Formula; Symmetry; System; Theory; Result
BaGe₆N₈; Imm2; evaluated at temperature T = 300 K; DFT (r2SCAN); "lattice thermal conductivity 10 W/(m K); κ_lat without phonon-isotope scattering 10 W/(m K); lattice thermal conductivity at a grain size of 100 nm 5.7 W/(m K); lattice thermal diffusivity αL 4.8 mm²/s; isochoric heat capacity Cv 2.10 MJ/(m³ K); anharmonic phonon linewidth as a percentage of phonon frequency (weighted by heat capacity) 0.90"
Ba₂MoO₃F₄; Cc; evaluated at temperature T = 300 K; DFT (r2SCAN); "lattice thermal conductivity along the a axis 1.2 W/(m K); lattice thermal conductivity along [010] 1.0 W/(m K); phonon thermal conductivity parallel to c 1.7 W/(m K)"
BaCr₂S₄; Pmmn; evaluated at temperature T = 300 K; DFT (r2SCAN); "lattice thermal conductivity 6.0 W/(m K); κ_lat without phonon-isotope scattering 6.1 W/(m K); lattice thermal conductivity at a grain size of 100 nm 4.2 W/(m K); lattice thermal diffusivity αL 3.6 mm²/s; isochoric heat capacity Cv 1.64 MJ/(m³ K); anharmonic phonon linewidth as a percentage of phonon frequency (weighted by heat capacity) 0.84"
SrLa₂Ta₂N₆; I4/mmm; evaluated at temperature T = 600 K; DFT (r2SCAN); "lattice thermal conductivity along the a axis 3.5 W/(m K); lattice thermal conductivity along [010] 3.5 W/(m K); phonon thermal conductivity parallel to c 1.4 W/(m K)"
Cr₂S₃; P3̄1c; evaluated at temperature T = 600 K; DFT (r2SCAN); "lattice thermal conductivity 6.4 W/(m K); κ_lat without phonon-isotope scattering 6.4 W/(m K); lattice thermal conductivity at a grain size of 100 nm 4.5 W/(m K); lattice thermal diffusivity αL 2.8 mm²/s; isochoric heat capacity Cv 2.31 MJ/(m³ K); anharmonic phonon linewidth as a percentage of phonon frequency (weighted by heat capacity) 1.3"
Ba3MgSi2O8; P-3; at 300 K; DFT (r2SCAN); "lattice thermal conductivity along the a axis 0.99 W/(m K); lattice thermal conductivity along [010] 0.99 W/(m K); phonon thermal conductivity parallel to c 1.1 W/(m K)"
YSnF₇; P2₁/c; evaluated at temperature T = 600 K; DFT (r2SCAN); "lattice thermal conductivity 1.5 W/(m K); κ_lat without phonon-isotope scattering 1.5 W/(m K); lattice thermal conductivity at a grain size of 100 nm 1.4 W/(m K); lattice thermal diffusivity αL 0.55 mm²/s; isochoric heat capacity Cv 2.71 MJ/(m³ K); anharmonic phonon linewidth as a percentage of phonon frequency (weighted by heat capacity) 6.9"
NiCr2O4; Ima2; at 300 K; r2SCAN+U; "lattice thermal conductivity 15 W/(m K); κ_lat without phonon-isotope scattering 15 W/(m K); lattice thermal conductivity at a grain size of 100 nm 9.1 W/(m K); lattice thermal diffusivity αL 5.0 mm²/s; isochoric heat capacity Cv 2.92 MJ/(m³ K); anharmonic phonon linewidth as a percentage of phonon frequency (weighted by heat capacity) 0.76"
LaY₂TaO₇; Cmcm; evaluated at temperature T = 600 K; DFT (r2SCAN); "lattice thermal conductivity along the a axis 2.2 W/(m K); lattice thermal conductivity along [010] 2.0 W/(m K); phonon thermal conductivity parallel to c 2.9 W/(m K)"
Rb2NaP; P63/mmc; at 300 K; r2SCAN+rVV10; "lattice thermal conductivity 1.0 W/(m K); κ_lat without phonon-isotope scattering 1.0 W/(m K); lattice thermal conductivity at a grain size of 100 nm 0.87 W/(m K); lattice thermal diffusivity αL 0.84 mm²/s; isochoric heat capacity Cv 1.22 MJ/(m³ K); anharmonic phonon linewidth as a percentage of phonon frequency (weighted by heat capacity) 5.0"
CuZrTiO5; P212121; at 300 K; DFT (r2SCAN); "lattice thermal conductivity 3.5 W/(m K); κ_lat without phonon-isotope scattering 3.5 W/(m K); lattice thermal conductivity at a grain size of 100 nm 2.7 W/(m K); lattice thermal diffusivity αL 1.2 mm²/s; isochoric heat capacity Cv 2.83 MJ/(m³ K); anharmonic phonon linewidth as a percentage of phonon frequency (weighted by heat capacity) 3.1"
half-Heusler TiIrSb; F4̄3m; evaluated at temperature T = 300 K; DFT (r2SCAN); "lattice thermal conductivity 22 W/(m K); κ_lat without phonon-isotope scattering 22 W/(m K); lattice thermal conductivity at a grain size of 100 nm 11 W/(m K); lattice thermal diffusivity αL 11 mm²/s; isochoric heat capacity Cv 2.01 MJ/(m³ K); anharmonic phonon linewidth as a percentage of phonon frequency (weighted by heat capacity) 0.44"
arsenopyrite-type RuSbS; -; evaluated at temperature T = 300 K; DFT (r2SCAN); "lattice thermal conductivity along the a axis 22 W/(m K); lattice thermal conductivity along [010] 20 W/(m K); phonon thermal conductivity parallel to c 22 W/(m K)"
β-Ba₃Y(BO₃)₃; -; evaluated at temperature T = 600 K; DFT (r2SCAN); "lattice thermal conductivity along the a axis 0.97 W/(m K); lattice thermal conductivity along [010] 0.97 W/(m K); phonon thermal conductivity parallel to c 1.2 W/(m K)"
stannite Cu₂CdGeTe₄; -; evaluated at temperature T = 300 K; r2SCAN+rVV10; "lattice thermal conductivity 4.9 W/(m K); κ_lat without phonon-isotope scattering 5.0 W/(m K); lattice thermal conductivity at a grain size of 100 nm 2.5 W/(m K); lattice thermal diffusivity αL 3.4 mm²/s; isochoric heat capacity Cv 1.42 MJ/(m³ K); anharmonic phonon linewidth as a percentage of phonon frequency (weighted by heat capacity) 1.7"
BaMgB₂O₅; P2₁/c; evaluated at temperature T = 600 K; DFT (r2SCAN); "lattice thermal conductivity along the a axis 0.81 W/(m K); lattice thermal conductivity along [010] 1.5 W/(m K); phonon thermal conductivity parallel to c 1.2 W/(m K)"
NdPS; Pnma; evaluated at temperature T = 600 K; DFT (r2SCAN); "lattice thermal conductivity along the a axis 3.0 W/(m K); lattice thermal conductivity along [010] 4.0 W/(m K); phonon thermal conductivity parallel to c 1.7 W/(m K)"
Ca₂InNbO₆; P2₁/c; evaluated at temperature T = 300 K; DFT (r2SCAN); "lattice thermal conductivity 4.6 W/(m K); κ_lat without phonon-isotope scattering 4.6 W/(m K); lattice thermal conductivity at a grain size of 100 nm 3.3 W/(m K); lattice thermal diffusivity αL 1.7 mm²/s; isochoric heat capacity Cv 2.64 MJ/(m³ K); anharmonic phonon linewidth as a percentage of phonon frequency (weighted by heat capacity) 2.6"
Sr10FeRu4O20; I4/m; at 300 K; r2SCAN+U; "lattice thermal conductivity along the a axis 3.4 W/(m K); lattice thermal conductivity along [010] 3.4 W/(m K); phonon thermal conductivity parallel to c 3.1 W/(m K)"
Al₂SiTe; I4̄2d; evaluated at temperature T = 600 K; r2SCAN+rVV10; "lattice thermal conductivity 7.2 W/(m K); κ_lat without phonon-isotope scattering 7.4 W/(m K); lattice thermal conductivity at a grain size of 100 nm 3.7 W/(m K); lattice thermal diffusivity αL 4.7 mm²/s; isochoric heat capacity Cv 1.53 MJ/(m³ K); anharmonic phonon linewidth as a percentage of phonon frequency (weighted by heat capacity) 1.7"
CaZr(BO₃)₂; R3̄; evaluated at temperature T = 600 K; DFT (r2SCAN); "lattice thermal conductivity along the a axis 4.1 W/(m K); lattice thermal conductivity along [010] 4.1 W/(m K); phonon thermal conductivity parallel to c 2.6 W/(m K)"
Sr₄N₂Se; Cmcm; evaluated at temperature T = 300 K; DFT (r2SCAN); "lattice thermal conductivity 1.3 W/(m K); κ_lat without phonon-isotope scattering 1.3 W/(m K); lattice thermal conductivity at a grain size of 100 nm 1.2 W/(m K); lattice thermal diffusivity αL 0.84 mm²/s; isochoric heat capacity Cv 1.60 MJ/(m³ K); anharmonic phonon linewidth as a percentage of phonon frequency (weighted by heat capacity) 6.2"
YSc3O6; Ia-3; at 600 K; DFT (r2SCAN); "lattice thermal conductivity 4.4 W/(m K); κ_lat without phonon-isotope scattering 4.4 W/(m K); lattice thermal conductivity at a grain size of 100 nm 3.3 W/(m K); lattice thermal diffusivity αL 1.4 mm²/s; isochoric heat capacity Cv 3.06 MJ/(m³ K); anharmonic phonon linewidth as a percentage of phonon frequency (weighted by heat capacity) 3.7"
Ca₃Ce₂ZrN₆; C2/m; evaluated at temperature T = 300 K; DFT (r2SCAN); "lattice thermal conductivity 6.2 W/(m K); κ_lat without phonon-isotope scattering 6.2 W/(m K); lattice thermal conductivity at a grain size of 100 nm 4.1 W/(m K); lattice thermal diffusivity αL 2.6 mm²/s; isochoric heat capacity Cv 2.36 MJ/(m³ K); anharmonic phonon linewidth as a percentage of phonon frequency (weighted by heat capacity) 3.4"
Mg₂ScCr₃S₈; R3̄m; evaluated at temperature T = 600 K; DFT (r2SCAN); "lattice thermal conductivity 7.0 W/(m K); κ_lat without phonon-isotope scattering 7.0 W/(m K); lattice thermal conductivity at a grain size of 100 nm 4.2 W/(m K); lattice thermal diffusivity αL 3.4 mm²/s; isochoric heat capacity Cv 2.05 MJ/(m³ K); anharmonic phonon linewidth as a percentage of phonon frequency (weighted by heat capacity) 1.6"
sodalite-type Li₄Be₃(AsO₄)₃Cl; -; evaluated at temperature T = 300 K; DFT (r2SCAN); "lattice thermal conductivity 14 W/(m K); κ_lat without phonon-isotope scattering 14 W/(m K); lattice thermal conductivity at a grain size of 100 nm 5.9 W/(m K); lattice thermal diffusivity αL 6.1 mm²/s; isochoric heat capacity Cv 2.27 MJ/(m³ K); anharmonic phonon linewidth as a percentage of phonon frequency (weighted by heat capacity) 1.1"
BaAg2ZnF8; P-1; at 300 K; DFT (r2SCAN); "lattice thermal conductivity along the a axis 1.8 W/(m K); lattice thermal conductivity along [010] 2.2 W/(m K); phonon thermal conductivity parallel to c 1.5 W/(m K)"
Ca2GaVO6; P21/c; at 300 K; DFT (r2SCAN); "lattice thermal conductivity 4.1 W/(m K); κ_lat without phonon-isotope scattering 4.1 W/(m K); lattice thermal conductivity at a grain size of 100 nm 3.5 W/(m K); lattice thermal diffusivity αL 1.4 mm²/s; isochoric heat capacity Cv 3.03 MJ/(m³ K); anharmonic phonon linewidth as a percentage of phonon frequency (weighted by heat capacity) 4.0"
ErZnAsO; P4/nmm; at 600 K; DFT (r2SCAN); "lattice thermal conductivity along the a axis 3.5 W/(m K); lattice thermal conductivity along [010] 3.5 W/(m K); phonon thermal conductivity parallel to c 1.3 W/(m K)"
Cu2MgCr4S8; R-3m; at 300 K; DFT (r2SCAN); "lattice thermal conductivity 2.8 W/(m K); κ_lat without phonon-isotope scattering 2.8 W/(m K); lattice thermal conductivity at a grain size of 100 nm 2.0 W/(m K); lattice thermal diffusivity αL 1.3 mm²/s; isochoric heat capacity Cv 2.19 MJ/(m³ K); anharmonic phonon linewidth as a percentage of phonon frequency (weighted by heat capacity) 3.4"
Cu₂MgSiSe₂S₂; Fmm2; evaluated at temperature T = 300 K; DFT (r2SCAN); "lattice thermal conductivity along the a axis 6.0 W/(m K); lattice thermal conductivity along [010] 5.8 W/(m K); phonon thermal conductivity parallel to c 4.8 W/(m K)"
Ba₃Sc₂F₁₂; P4/mbm; evaluated at temperature T = 300 K; DFT (r2SCAN); "lattice thermal conductivity 1.9 W/(m K); κ_lat without phonon-isotope scattering 1.9 W/(m K); lattice thermal conductivity at a grain size of 100 nm 1.6 W/(m K); lattice thermal diffusivity αL 0.77 mm²/s; isochoric heat capacity Cv 2.45 MJ/(m³ K); anharmonic phonon linewidth as a percentage of phonon frequency (weighted by heat capacity) 4.2"